Si(100)-(2×1), with one H on each dimer atom, etch step (*Si)2(*SiH)SiH + H2O2(g) → (*Si)(*SiH)SiH(OH) + *Si(OH) (H2O2 breaking the Si-Si back bond; biaxially strained by +2%), 1.23 nm² cell
functional: r2SCAN+rVV10
Δμ per cell along the outward normal (final minus initial surface, any gaseous product removed): 0.15 e Å

α-cristobalite SiO2(101) with 4.9 single silanols per nm², band of the Si-O stretch of OH bonded to Si (mixed with the bend of OH bonded to Si; motion of the slab's own bonds; the lower in wavenumber of 2 such; 2 modes per cell) at the reacting site after the step O-HfBr3* + H2O → O-HfBr2(OH)* + HBr (earlier: HfBr4 binds at O-H and loses Br as HBr), 1.6 nm² cell
functional: r2SCAN+rVV10
remark: such values missed their lab check in r2SCAN+rVV10; the product may have lower forms
intensity-weighted average harmonic wavenumber: 899 1/cm
harmonic wavenumber after deuteration (H → D): 848 1/cm